Compound; Space group; System; Theory; Result
Pb5Se4Te; R-3m; at 8 GPa; r²SCAN; lowest zone-centre optic mode frequency (negative when imaginary) 40.93 cm-1
LiCaRuGa3; R3m; -; r2SCAN+SOC; E_form -0.4 eV atom⁻¹
SnPb2S2I2; C2/m; -; PBEsol; cell volume per atom 33 Å3/atom
HfTiSe2Te2; #6; constrained to the HfZrSe2Te2 lattice; r2SCAN+D3(BJ); lowest zone-centre optic mode frequency (negative when imaginary) 62.25 cm-1